SevenNet-l3i5 (machine-learned potential) gives rock-salt GaP in Fm-3m a total energy per atom referenced to the wurtzite (B4) structure of 359.4 meV per atom.
PBE gives wurtzite MgTe in P63mc (started as Cmc21) a total energy per atom referenced to the wurtzite (B4) structure of 0.00 meV per atom.
PBEsol gives AlN in F-43m (remark: doubtful: it includes the strain energy of another functional's geometry) a total energy per atom referenced to the wurtzite (B4) structure of 22.30 meV per atom.
GFN1-xTB (tight binding) predicts that zincblende gallium(III) nitride in F-43m has a total energy per atom referenced to the wurtzite (B4) structure of -10.83 meV per atom.
rev-vdW-DF2 gives rocksalt boron nitride a total energy per atom referenced to the wurtzite (B4) structure of 1728 meV per atom.
MACE-MPA-0 (machine-learned potential) predicts that rocksalt cadmium(II) sulfide (remark: doubtful: it includes the strain energy of another functional's geometry) has a total energy per atom referenced to the wurtzite (B4) structure of 137.5 meV per atom.
r2SCAN predicts that gallium(III) antimonide in I-4m2 (remark: doubtful: it includes the strain energy of another functional's geometry) has a total energy per atom referenced to the wurtzite (B4) structure of 291.2 meV per atom.
MS2 predicts that cubic indium(III) nitride (remark: doubtful: it includes the strain energy of another functional's geometry) has a total energy per atom referenced to the wurtzite (B4) structure of 12.29 meV per atom.
SevenNet-0 (machine-learned potential) predicts that manganese mononitride in P63/mmc (remark: not the ground state) has a total energy per atom referenced to the wurtzite (B4) structure of 1.85 meV per atom.
PBEsol+D3 gives gamma-cuprous chloride (started as zinc blende) (remark: doubtful: it includes the strain energy of another functional's geometry) a total energy per atom referenced to the wurtzite (B4) structure of 2.83 meV per atom.
PBEsol+U predicts that ZnO in P42/mnm (remark: doubtful: it includes the strain energy of another functional's geometry) has a total energy per atom referenced to the wurtzite (B4) structure of 31.65 meV per atom.
revPBE+D3(BJ) gives B3 beryllium selenide a total energy per atom referenced to the wurtzite (B4) structure of -7.71 meV per atom.
GFN1-xTB (tight binding) predicts that cubic aluminium phosphide has a total energy per atom referenced to the wurtzite (B4) structure of -5.15 meV per atom.
PBE gives boron monophosphide in P-6m2 (remark: doubtful: it includes the strain energy of another functional's geometry) a total energy per atom referenced to the wurtzite (B4) structure of 1292 meV per atom.
PBE predicts that WN in F-43m (remark: doubtful: it includes the strain energy of another functional's geometry) has a total energy per atom referenced to the wurtzite (B4) structure of 278.1 meV per atom.
LDA+SOC predicts that SC16 aluminium arsenide (remark: doubtful: it includes the strain energy of another functional's geometry) has a total energy per atom referenced to the wurtzite (B4) structure of 122.4 meV per atom.
GFN1-xTB (tight binding) gives SiGe in Pm a total energy per atom referenced to the wurtzite (B4) structure of -26.53 meV per atom.
PET-OMat-S (machine-learned potential) gives cadmium(II) telluride in P3m1 (remark: doubtful: it includes the strain energy of another functional's geometry) a total energy per atom referenced to the wurtzite (B4) structure of 261.6 meV per atom.
SCAN gives CdSe in P63/mmc a total energy per atom referenced to the wurtzite (B4) structure of 144.2 meV per atom.
r2SCAN gives sodalite-type magnesia a total energy per atom referenced to the wurtzite (B4) structure of 85.62 meV per atom.
SCAN predicts that silver(I) iodide in F-43m (started as I-4m2) has a total energy per atom referenced to the wurtzite (B4) structure of 0.49 meV per atom.